Simulation summary

formula; symmetry; system; functional; remark; result
gas-phase ion-pair formation e⁻ + AlH(NMe2)2 → AlH(NMe2)⁻ + NMe2⁺ (rearranged) + e⁻; -; -; ωB97M-V//ωB97X-D3(BJ); not checked against measurements; thermochemical threshold at 0 K 8.61 eV
2H-molybdenum(IV) selenide; P6₃/mmc; scandium replacing molybdenum; DD-RSH-CAM; "less sure for a partly filled d or f shell; this method missed its lab check"; "charge-state transition level (0/-1) referenced to the VBM 0.30 eV; charge-state transition level (0/-1) under the CBM 1.09 eV; charge-state transition level (-1/-2) referenced to the VBM 0.79 eV; charge-state transition level (-1/-2) under the CBM 0.59 eV"
pristine (10-10) face of AlN; -; ordered monolayer of the carboxylic acid C12H24O3 (R-COOH → RCOO* + H*, R = 11-hydroxyundecyl, H* on a surface anion), areal density 3.24 nm⁻², 1-molecule supercell; BEEF-vdW on rev-vdW-DF2 geometries; not checked against measurements; ΔE_rxn per molecule (vs uncoated surface + gas, negative if favourable) -5.13 eV
zinc blende AlN with Be on 12.5% of the cation sites and Ge on 12.5% of the cation sites; -; stress-free, one quasi-random Al36Be6Ge6N48 cell; r2SCAN+rVV10; not checked against measurements; a-axis length 4.329 Å
the reaction (CH3)2NNH2* → CH3N(CH2)NH2* + H* on Ru(0001) precovered with 2.9 CH2CHCH2 per nm²; -; 1.02 nm² cell; harmonic transition-state theory on rev-vdW-DF2; "this method missed its lab check on clean surfaces' barriers; may be too fast, as any rise to the separated fragments isn't counted"; "log10 of the rate constant of the forward reaction in s⁻¹ at 200 °C 7.6; log10 of the rate constant of the forward reaction in s⁻¹ at 300 °C 8.5; log10 of the rate constant of the forward reaction in s⁻¹ at 400 °C 9.1"
reaction hfac* → CF3C(O)CC(CF3)O* + H* on Al/Cu-terminated θ-CuAl2(101); -; hfac: hexafluoroacetylacetonate; harmonic transition-state theory on r2SCAN+rVV10//rev-vdW-DF2; "the same calculation in rev-vdW-DF2 missed its lab check on barriers; the surface itself rearranges"; "log10 of the rate constant of the forward reaction in s⁻¹ at 200 °C -1.3; log10 of the rate constant of the forward reaction in s⁻¹ at 300 °C 1.3; log10 of the rate constant of the forward reaction in s⁻¹ at 400 °C 3.1; log10 of the backward rate constant in site⁻¹ s⁻¹ at 300 °C and unit coverages 1.9"
[TaO(C₆H₅O₇)(OH)₂]²⁻ dissolved in water; -; "distorted octahedral, singlet, ligand bound by 1 alcohol O and 2 carboxyl O, protonated at carboxyl O; ligand, in any protonation state: citrate"; ωB97M-V/SMD//B3LYP-D4 with no outer waters; -; "HOMO level -9.667 eV; E(LUMO) (may correspond to a diffuse state) 0.870 eV; solvation free energy (continuum model) -735.8 kJ mol⁻¹; μ about the COM 6.85 D"
zirconium(IV) carbide; Fm-3m; vacancy-mediated zinc diffusion, Zr sublattice, paired with V_Zr, rich limits at the elemental references or the onset of spontaneous vacancy formation, other compounds not considered; optB86b-vdW on r2SCAN geometries; "the same calculation in r2SCAN missed its lab check; a lower path may be missing; diffusion in real samples may be far faster"; "activation energy of diffusion with equilibrium vacancies, Zr-rich 9.08 eV; activation energy of diffusion with equilibrium vacancies, C-rich 7.89 eV"